crystal  method  remark  result
Fm-3m CaS(100) on Fm-3m Li2S(111)  r2SCAN+rVV10  -  work of separation 0.431 J/m^2; shortest nearest-neighbour distance across the interface 2.45 Å; interfacial dipole 0.351 eV
P42/mnm MgF2(100) on C2/m Zn2V2O7(021), fit 3  r2SCAN+rVV10  -  work of separation 0.622 J/m^2; shortest nearest-neighbour distance across the interface 1.96 Å; interfacial dipole 0.282 eV
P6₃mc GaN(112̄0) deposited on P3̄1m SrSb₂O₆(101̄2)  r2SCAN+rVV10  -  work of separation 1.52 J/m^2; shortest nearest-neighbour distance across the interface 1.97 Å; interfacial dipole 0.599 eV
P6₃/mmc Zr₂InN(0001) deposited on Pm3̄m KTaO₃(100)  r2SCAN+rVV10  this method failed a lab check: work of separation  work of separation 0.910 J/m^2
Fm3̄m CaS(100) deposited on P4mm PbTiO₃(100)  r2SCAN+rVV10  -  work of separation 1.74 J/m^2; shortest nearest-neighbour distance across the interface 2.43 Å; interfacial dipole 0.323 eV
Fm-3m CaF2(111) on R-3m Ba3Nb2O8(0001)  r2SCAN+rVV10  -  work of separation 0.346 J/m^2; shortest nearest-neighbour distance across the interface 2.32 Å; interfacial dipole 1.22 eV
P6₃/mmc Ti(0001) deposited on P6̄m2 TaN(112̄0)  r2SCAN+rVV10  -  work of separation 5.15 J/m^2; shortest nearest-neighbour distance across the interface 2.23 Å; work function of Ti minus that of TaN 0.0216 eV
P63/mmc Ti3AlC2(0001) on P63mc AlN(10-10), fit 4  r2SCAN+rVV10  this method failed a lab check: work of separation  work of separation 3.01 J/m^2